## adsorbed Ag monomer at a type-B step (triangular microfacet) on Pt(111)
r2SCAN+rVV10 results
remark: this method missed its lab check on metal adatoms; the slab's magnetism may be an artefact
adsorption energy at the step's foot, from the free atom (negative if bound): -3.511 eV

## splitting of surface-bound CH3CH2OH into surface-bound CH2CH2OH and H on the iridium (111) surface already carrying 1.9 cyclopentadienyl ligands per square nanometer, slab area 1.61 × 10⁻¹⁴ cm² per cell
optB88-vdW//rev-vdW-DF2 results
remark: the same calculation in rev-vdW-DF2 missed its lab check on clean surfaces' barriers; the layer has a lower arrangement that the search missed; it binds differently on the clean surface; the clean surface's cell may differ in width
energy of the transition state less that on the clean surface, both relative to the gas: 0.28 eV

## amorphous HfO2 surface at a coverage of 6.7 OH per nm², intact adsorbed CH3F, adsorbed at a surface density of 0.84 × 10¹⁴ per cm²
r2SCAN on r2SCAN+rVV10 geometries results
remark: one small patch, and a learned potential made the glass
shift of the vacuum level by the adsorbate (relative to the adsorbate-free surface): -0.19 eV

## Ca+Ti co-substituted rocksalt Al0.67Sc0.33N (cation-site fractions: 2.08% Ca, 2.08% Ti), zero stress, one Al30Sc16TiCaN48 special quasirandom structure (SQS)
LDA results
remark: the same calculation in r2SCAN+rVV10 missed its lab check
energy relative to the wurtzite phase: 7.2 meV per formula unit

## amorphous In-Zn oxide (In:Zn = 2:1), In atom (bonded to 5 O at 2.10 to 2.23 Å), defect-free, quenched sample 8
HSE06 on r2SCAN geometries results
remark: such values missed their lab check, which had only other elements; a learned potential made the glass
quadrupole coupling C_Q of ¹¹⁵In: 295 MHz

## reaction Al(N(CH3)2)2(CH3O)* → Al(N(CH3)2)(CH3O)* + N(CH3)2* on Al-terminated D023-ZrAl3(110)
harmonic transition-state theory on r2SCAN+rVV10//rev-vdW-DF2 results
remark: the same calculation in rev-vdW-DF2 missed its lab check on barriers
log10 of the forward rate constant in s⁻¹ (200 °C): 5.2
log10 of the forward rate constant in s⁻¹ (300 °C): 6.9
log10 of the forward rate constant in s⁻¹ (400 °C): 8.0
log10 of the backward rate constant in s⁻¹ (300 °C, per site at unit coverages): 6.0
log10 of the reaction probability per collision from the gas (300 °C): 0.0

## a Si dangling bond (backed by two Si and one O) with added SH near the interface of HfO2 on Si(001), 0.6 Å into the Si from interface 2, the lower (001) face of Si against HfO2
r2SCAN results
remark: one site in one model; shallow levels aren't counted; a lower structure may be missing; the passivant also bonds to other atoms
stable charge across the gap of Si: 0.00 e

## O_i close to the Si(001)–Si4O5N2 boundary, 2.3 Å into the Si from interface 1, bonded to 2 Si at charge 0
HSE06 results
remark: one site in one model; shallow levels aren't counted
stable charge across the gap of Si: 0.00 e

## (0001) face of beta-Si3N4 bearing 6.0 OH and 6.0 NH species per square nanometre, C atom (bonded to 2 H, C and Al; C-C 1.53 Å, C-Al 2.00 Å) of intact adsorbed AlEt3, adsorbed at a surface density of 0.67 × 10¹⁴ per cm²
r2SCAN+rVV10 results
remark: the surface is metastable, as it has a lower form
bond length C-H: 1.10 Å
height above the adsorbate-free surface's top heavy atom: 2.2 Å

## isolated cobalt adatom on the clean (010) face of alpha-phase MoO3, unreacted with the surface
PBEsol results
remark: the same calculation in r2SCAN+rVV10 missed its lab check; an atom lies within the surface
binding energy against the free atom (positive if bound): 5.14 eV

## Br-terminated Si(100)-(2×1), one Br per dimer atom, after substituting F for 3.4 Br per nm², reaction Br(surface) + HF(g) → F(surface) + HBr(g), periodic surface cell, 1.18 nm² in area
rev-vdW-DF2//r2SCAN+rVV10 results
remark: r2SCAN+rVV10 missed its lab check on metals
mean reaction energy (from zero up to this coverage): -0.12 eV
mean reaction energy (from 1.7 per nm² up to this coverage): -0.10 eV

## amorphous SiO2 on amorphous InGaZnO4, O vacancy with added F (charge +1; 5.7 Å into the amorphous SiO2 from the interface; nearest its centre are F at 0.2 Å, Si at 1.6 Å and O at 2.5 Å) in a stack
PBEsol on HSE06 geometries results
remark: atoms' shifts narrowly missed their lab check; one small model of the interface
initial-state Si 2p binding-energy shift caused by the defect (one atom 1.6 Å from the defect's centre): 0.27 eV
initial-state O 1s binding-energy shift caused by the defect (one atom 2.5 Å from the defect's centre): 0.16 eV
initial-state O 1s binding-energy shift caused by the defect (one atom 2.6 Å from the defect's centre): 0.22 eV
initial-state O 1s binding-energy shift caused by the defect (one atom 2.7 Å from the defect's centre): 0.14 eV
initial-state O 1s binding-energy shift caused by the defect (one atom 2.8 Å from the defect's centre): 0.34 eV
initial-state O 1s binding-energy shift caused by the defect (one atom 2.9 Å from the defect's centre): 0.30 eV